Sn4AsTe2S (P2/m) by r2SCAN+rVV10 -> L* (CIELAB colour) 87, CIE a* 0.00, yellowness (b*) 1, colour coordinate C* (CIELAB) 1
Pt₃CuZn₄ intermetallic (I4/mmm) by r2SCAN -> L* (CIELAB colour) 81, CIE a* 3, yellowness (b*) 6, colour coordinate C* (CIELAB) 7
GeSc₂Se (R-3m) by r2SCAN -> L* (CIELAB colour) 70, CIE a* 2, yellowness (b*) 3, colour coordinate C* (CIELAB) 4
Ba₃Pd₃In intermetallic (Cmcm) by r2SCAN -> L* (CIELAB colour) 73, CIE a* 2, yellowness (b*) 3, colour coordinate C* (CIELAB) 3
calcium rhodium nitride Ca₃RhN₃ (Cmcm) by r2SCAN -> L* (CIELAB colour) 58, CIE a* 5, yellowness (b*) -7, colour coordinate C* (CIELAB) 8
As₃CTe₃Y₈ (R-3m) by r2SCAN+rVV10 -> L* (CIELAB colour) 59, CIE a* -6, yellowness (b*) -5, colour coordinate C* (CIELAB) 8
Pd4Ge (Cmmm) by r2SCAN -> L* (CIELAB colour) 79, CIE a* 0.00, yellowness (b*) 2, colour coordinate C* (CIELAB) 2
Au₅Ga₂Al₂ intermetallic (P-1) by r2SCAN -> L* (CIELAB colour) 86, CIE a* 0.00, yellowness (b*) 0.00, colour coordinate C* (CIELAB) 0.00
manganese iron boride Mn₂FeB₂ (Cmmm) by r2SCAN -> L* (CIELAB colour) 79, CIE a* 1, yellowness (b*) 6, colour coordinate C* (CIELAB) 6
LiAcMgPt₂ intermetallic (I-4m2) by r2SCAN -> L* (CIELAB colour) 76, CIE a* 0.00, yellowness (b*) 6, colour coordinate C* (CIELAB) 6
calcium rhodium phosphide Ca₂Rh₃P₃ (Immm) by r2SCAN -> L* (CIELAB colour) 76, CIE a* 4, yellowness (b*) 2, colour coordinate C* (CIELAB) 4
ScFe4In (F-43m) by r2SCAN -> L* (CIELAB colour) 78, CIE a* 1, yellowness (b*) 6, colour coordinate C* (CIELAB) 6
YAgZn (C2/m) by r2SCAN -> L* (CIELAB colour) 80, CIE a* 4, yellowness (b*) 9, colour coordinate C* (CIELAB) 10
Sc3NiRh2 (P4/mmm) by r2SCAN -> L* (CIELAB colour) 70, CIE a* 11, yellowness (b*) 14, colour coordinate C* (CIELAB) 18
lanthanum magnesium nickel germanide LaMgNi₂Ge₂ (P-3m1) by r2SCAN -> L* (CIELAB colour) 69, CIE a* 2, yellowness (b*) -1, colour coordinate C* (CIELAB) 2
TiNiRuGa intermetallic (F-43m) by r2SCAN -> L* (CIELAB colour) 76, CIE a* 1, yellowness (b*) -3, colour coordinate C* (CIELAB) 3
YPdIn₄ intermetallic (Cmcm) by r2SCAN -> L* (CIELAB colour) 85, CIE a* -1, yellowness (b*) 2, colour coordinate C* (CIELAB) 3
samarium nickel germanide SmNiGe (Pnma) by r2SCAN -> L* (CIELAB colour) 71, CIE a* 2, yellowness (b*) 1, colour coordinate C* (CIELAB) 2
Cu₂Ga₂PdPtTi₂ (P-4m2) by r2SCAN -> L* (CIELAB colour) 72, CIE a* 4, yellowness (b*) 1, colour coordinate C* (CIELAB) 4
CeCoGa intermetallic (C2/m) by r2SCAN -> L* (CIELAB colour) 76, CIE a* -1, yellowness (b*) 3, colour coordinate C* (CIELAB) 3
calcium gold antimonide CaAu₂Sb (Fm-3m) by r2SCAN -> L* (CIELAB colour) 83, CIE a* 7, yellowness (b*) 7, colour coordinate C* (CIELAB) 10
Ni4GeB (C2/c) by r2SCAN -> L* (CIELAB colour) 79, CIE a* 0.00, yellowness (b*) 11, colour coordinate C* (CIELAB) 11
strontium titanium germanide SrTiGe₃ (P6₃/mmc) by r2SCAN -> L* (CIELAB colour) 75, CIE a* -3, yellowness (b*) 0.00, colour coordinate C* (CIELAB) 3
SrPtP2 (P2/m) by r2SCAN -> L* (CIELAB colour) 70, CIE a* 6, yellowness (b*) 1, colour coordinate C* (CIELAB) 6